Crystal  Space group  Theory  Density [g/cm^3]  Cohesive energy per atom [eV atom⁻¹]  DOS at E_F [per eV per atom]
cubic Lu1 Pt2 Zn1  Fm-3m, cubic  DFT (r2SCAN)  15.35  5.23  0.45